r2SCAN run on Ca3Mo2O7 (No. 36) finished: altermagnetic (AM) stabilisation energy ΔE = min(E_non-AM) − min(EAM) = 0.0 meV per magnetic atom, mean altermagnetic spin-splitting energy ⟨ΔE⟩ = 0.018 eV, maximum altermagnetic splitting ΔE_max = 0.07 eV